Calculated properties

PET-OMat-S+D3(BJ) (machine-learned potential) run on rhombohedral AcRhH₆ (R-3m, #166) finished: volume = 9.3 Å³ per atom